{"compound": "(010) Sc3CoAg2 surface", "space_group": "Cmmm", "system": "6.8 Å film", "method": "DFT (PBEsol)", "WF [eV]": 3.44}
{"compound": "ZrCoCu4", "space_group": "F-43m", "system": "neutral Zr-on-Co antisite defect, 24-atom cell, from the pure elements", "method": "DFT (PBEsol)", "formation enthalpy [eV]": 0.20}
{"compound": "InGa2NAs2", "space_group": "Imm2", "system": "Si substituting for Ga (next to 4 As), 10% Si", "method": "r2SCAN meta-GGA", "lattice parameter a [angstrom]": 3.805, "b lattice parameter [angstrom]": 3.871, "unit-cell edge length c [angstrom]": 16.29, "mean distance between the dopant and its 4 nearest neighbours [angstrom]": 2.343, "ΔV_atom/V_atom [%]": -0.037}
{"compound": "Ta3WRu2", "space_group": "P4/mmm", "system": "neutral Ta vacancy (8-fold site), 24-atom cell", "method": "DFT (PBEsol)", "electronic density of states near the Fermi level (within about 0.4 eV) [states/eV per atom]": 0.492}
{"compound": "La3CSb", "space_group": "Pm-3m", "system": "Y substituting for La, 1 in 24", "method": "DFT (PBEsol)", "ΔE_sub [eV]": -0.12}
{"compound": "YGa4Al", "space_group": "Pmma", "system": "neutral Ga vacancy (next to 4 Al, 6 Ga and 2 Y), 48-atom cell", "method": "r2SCAN meta-GGA", "electronic density of states near the Fermi level (within about 0.4 eV) [states/eV per atom]": 0.345}
{"compound": "CdZn5SSe5", "space_group": "P3m1", "system": "neutral Zn vacancy (site 5 of 5), 36-atom cell", "method": "r2SCAN meta-GGA", "average outward relaxation of the first-neighbor shell around the defect [angstrom]": -0.076, "largest atomic shift in the host crystal [angstrom]": 0.153}
{"compound": "Cu3VS4", "space_group": "I-42m", "system": "neutral Cu-on-vanadium antisite defect, 32-atom cell", "method": "DFT (PBEsol)", "average outward relaxation of the first-neighbor shell around the defect [angstrom]": 0.022, "largest atomic shift in the host crystal [angstrom]": 0.095}
{"compound": "InGa5Al2P8", "space_group": "Pm", "system": "neutral In-on-Ga antisite defect (site 4 of 5), 32-atom cell, from the pure elements", "method": "DFT-LDA", "remark": "doubtful: it includes the strain energy of another functional's geometry", "formation enthalpy [eV]": 0.38}
{"compound": "InAlP2", "space_group": "Aem2", "system": "Sn substituting for In (site 1 of 2), 1 in 8", "method": "r2SCAN meta-GGA", "lattice parameter a [angstrom]": 8.108, "b lattice parameter [angstrom]": 8.023, "unit-cell edge length c [angstrom]": 11.30, "mean distance between the dopant and its 4 nearest neighbours [angstrom]": 2.582, "ΔV_atom/V_atom [%]": 0.132}
{"compound": "Sc4Ni2ZnGa", "space_group": "R-3m", "method": "DFT (PBEsol)", "remark": "without LO-TO splitting", "highest optical phonon frequency at Γ [1/cm]": 247}
{"compound": "MgHfNiCu", "space_group": "F-43m", "method": "SevenNet-0 (machine-learned potential)", "remark": "without LO-TO splitting", "highest optical phonon frequency at Γ [1/cm]": 261}
{"compound": "PtPdGe4", "space_group": "R-3m", "method": "r2SCAN meta-GGA", "lattice parameter a [angstrom]": 4.256, "unit-cell edge length c [angstrom]": 20.79}
{"compound": "Ta3WTi2C6", "space_group": "P-1", "system": "neutral Ta vacancy (site 2 of 2), 24-atom cell, from the pure elements", "method": "r2SCAN meta-GGA", "formation enthalpy [eV]": 4.38}
{"compound": "TiSe2", "space_group": "Fd-3m", "system": "(001) surface, 10.0 Å film", "method": "HISS", "E_vac − E_VBM [eV]": 6.22}
{"compound": "Sc2IrPt3", "space_group": "R-3m", "method": "HSE06 hybrid DFT", "second-order elastic constant C33 [GPa]": 338.1, "second-order elastic constant C44 [GPa]": 65.63, "highest Γ-point phonon frequency of the simulation cell [1/cm]": 263.9, "ν_VRH": 0.328, "polycrystalline longitudinal sound velocity [km/s]": 4.725, "transverse acoustic velocity vT in polycrystalline form [km/s]": 2.390}
{"compound": "(11-20) YPd2ZnGa2 surface", "space_group": "P-3m1", "system": "8.5 Å film", "method": "r²SCAN+SOC", "WF [eV]": 4.29}
{"compound": "Sr5Pd2In", "space_group": "Fmmm", "system": "Ba substituting for Sr (3-fold site), 1 in 20", "method": "DFT (PBEsol)", "electronic density of states near the Fermi level (within about 0.4 eV) [states/eV per atom]": 0.585}
{"compound": "CrRh2Co", "space_group": "I4/mmm", "system": "(100) surface, 3.7 Å film", "method": "HSE06 hybrid DFT", "electronic density of states near the Fermi level (within about 0.2 eV) [states/eV per atom]": 0.450, "near-EF spin polarization [%]": -12.50, "maximum local spin moment [Bohr magnetons]": 3.675}
{"compound": "NbWS2Se2", "space_group": "P3m1", "system": "neutral Se vacancy (site 4 of 4), 48-atom cell", "method": "GFN1-xTB (tight binding)", "electronic density of states near the Fermi level (within about 0.4 eV) [states/eV per atom]": 0.579}
{"compound": "Au3VSe4", "space_group": "P-43m", "system": "neutral Au vacancy, 32-atom cell, from the pure elements", "method": "r2SCAN meta-GGA", "formation enthalpy [eV]": -0.24}
{"compound": "FePt5Zn4", "space_group": "P4/mmm", "system": "(110) surface, 4.0 Å film", "method": "DFT (PBEsol)", "surface formation energy [J m-2]": 1.97}
{"compound": "Ca2Zn3GaGe4", "space_group": "P-4m2", "system": "neutral interstitial C, 30-atom cell", "method": "r2SCAN meta-GGA", "largest atomic shift in the host crystal [angstrom]": 0.513}
{"compound": "(001) MnP-type iron arsenide surface", "system": "8.9 Å film", "method": "HSEsol", "remark": "not the ground state", "net magnetic moment μ [Bohr magnetons per atom]": 1.15}
{"compound": "potassium tetrafluoropalladate(II)", "space_group": "P4/mmm", "system": "neutral K vacancy, 28-atom cell, from the pure elements", "method": "SevenNet-l3i5 (machine-learned potential)", "formation enthalpy [eV]": 3.69}
{"compound": "RbNaMgO2", "space_group": "C2/c", "method": "DFT (PBEsol)", "Hill shear modulus [GPa]": 15.47, "Young's modulus E in the Hill approximation [GPa]": 42.34, "ν_VRH": 0.368, "polycrystalline longitudinal sound velocity [km/s]": 4.636, "transverse acoustic velocity vT in polycrystalline form [km/s]": 2.116}
{"compound": "(100) BaMg2O3 surface", "space_group": "Immm", "system": "3.5 Å film", "method": "HISS", "calculated Eg [eV]": 4.12}
{"compound": "ZrSnS2Te2", "space_group": "Pm", "system": "nanosheet, 2 layers", "method": "SOGGA", "remark": "doubtful", "WF [eV]": 5.45}
{"compound": "PdSn6Bi2", "space_group": "P31m", "system": "Pb substituting for Bi, 1 in 6", "method": "HSE06 hybrid DFT", "remark": "doubtful: it includes the strain energy of another functional's geometry", "ΔE_sub [eV]": -0.10}
{"compound": "Ta2Pt2SiGe", "space_group": "Pmn2_1", "method": "HSE06 hybrid DFT", "calculated Eg [eV]": 0.00}
{"compound": "Ba3Pt7Sn2", "space_group": "C2/m", "system": "neutral Ba-on-Pt antisite defect (6-fold site), 36-atom cell", "method": "HSE06 hybrid DFT", "electronic density of states near the Fermi level (within about 0.4 eV) [states/eV per atom]": 0.347}
{"compound": "(110) V5Ir4Pt surface", "space_group": "P4/mmm", "system": "7.7 Å film", "method": "vdW-DF3-opt1", "WF [eV]": 5.03}